First-principles data

r²SCAN run on Al3Ru2 in I4/mmm, cobalt diffusion via vacancies, on the Al sublattice, in a pair with one Al vacancy (remark: not checked against measurements) finished: impurity–vacancy binding energy (positive if attractive) = 0.13 eV
optB86b-vdW on r2SCAN geometries run on MoN (molybdenum mononitride) in Pnma, indium diffusion via vacancies, on the Mo site, paired with a V_Mo, axes b < c < a (remark: not checked against measurements; the perfect host can distort, which makes this less sure; a structure wasn't relaxed in its final electronic state) finished: impurity–vacancy binding energy (positive if attractive) = 0.86 eV
PBEsol on r2SCAN geometries run on AlNTi2 in P6_3/mmc, lithium diffusion via vacancies, on the Al sublattice, in a pair with one Al vacancy (remark: not checked against measurements) finished: impurity–vacancy binding energy (positive if attractive) = -0.07 eV
r²SCAN run on Ni3Si (trinickel silicide) in Pm-3m, germanium diffusion via vacancies, Ge substituting for Ni together with an Ni vacancy as the initial state, whose lowest-energy solute-vacancy complex places Ge on an Si site (remark: not checked against measurements; the host rearranges differently round the pair and the lone vacancy) finished: impurity–vacancy binding energy (positive if attractive) = 0.37 eV
RPBE on r2SCAN geometries run on NiSi2 in Fm-3m, Be migration by the vacancy mechanism, on Si's site, paired with a vacancy of Si (remark: not checked against measurements) finished: impurity–vacancy binding energy (positive if attractive) = -0.16 eV
PBEsol on r2SCAN geometries run on TaN (tantalum(III) nitride) in P-6m2, rhodium diffusion via vacancies, on the N sublattice, in a pair with one N vacancy (remark: not checked against measurements) finished: impurity–vacancy binding energy (positive if attractive) = 1.07 eV
optB86b-vdW on r2SCAN geometries run on Ni2Al3 in P-3m1, Bi migration by the vacancy mechanism, on Al's site, paired with a vacancy of Al (remark: not checked against measurements; the host rearranges differently round the pair and the lone vacancy; in the lowest pair an atom of Ni has filled the Al vacancy and left its own site empty) finished: impurity–vacancy binding energy (positive if attractive) = 1.26 eV
optB86b-vdW on r2SCAN geometries run on ZrC (zirconium(IV) carbide) in Fm-3m, gold diffusion via vacancies, on the C sublattice, in a pair with one C vacancy (remark: not checked against measurements) finished: impurity–vacancy binding energy (positive if attractive) = 0.14 eV